Computed values

Ta3NbW8 in P3m1, neutral W vacancy (site 1 of 8), 36-atom cell, from the pure elements by r2SCAN → defect formation energy 4.24 eV
YZrZn$_{4}$ in #216, neutral vacancy on the zirconium sublattice, 24-atom supercell, elemental reference states by PET-OMat-S (machine-learned potential) → defect formation energy 0.69 eV